Calculated properties

crystal	system	theory	remark	result
the reaction Si3H8* → SiH3SiHSiH3* + H* on Ni/Si-terminated NiSi(010) (axes b < a < c)	-	harmonic transition-state theory on rev-vdW-DF2	this method missed its lab check on barriers; the surface itself rearranges; a bond is so stretched that an adsorbate may be little more than its pieces; further bonds break past the saddle	log10 of the reverse reaction rate per site in s⁻¹ at unit coverages and 300 °C 5.0
(0001)-oriented 4H-SiC with a single OH attached to every outermost silicon atom	surface O atom (bonded to H and Si, and to Al of the adsorbate; donating an H bond to O; 0.1 Å above the adsorbate-free surface's top heavy atom) beside intact adsorbed AlEt3, at a coverage of 1.02/nm²	PBEsol ΔSCF on r2SCAN+rVV10 geometries	its lab check passed, but had no case like this; an idealized termination	O 1s XPS binding energy referred to the vacuum level of the surface before adsorption and calibrated to a single measured peak 537.15 eV
Sc-doped wurtzite GaN with Sc on 33.3% of cation sites	film orientation (0001), -3% biaxial strain, single quasi-random Ga₃₂Sc₁₆N₄₈ supercell, lowest unconstrained path located for switching 48 formula units	DFT (r2SCAN)	not checked against measurements	activation barrier for ferroelectric switching 86.7 meV per formula unit
low-density amorphous structure of InGaZnO₄ at 4.75 grams per cubic centimetre	O atom (bonded to 1 In and 2 Zn; 2.84 Å from the defect) at interstitial H (charge -1; as H on metal; nearest metals Zn at 1.7 Å, In at 1.9 Å, In at 3.4 Å, Zn at 3.5 Å and Ga at 3.5 Å)	DFT (r2SCAN)	not checked against measurements; a learned potential made the glass; usually not the lowest form at this charge; includes a lasting rearrangement of the glass; without the cell's charged background, about 0.2 eV higher per unit of positive charge; with the core hole its sign may differ	initial-state chemical shift of the O 1s binding energy from its mean in the defect-free film -0.70 eV; initial-state ΔBE(O 1s) vs. the same atom without the defect -0.08 eV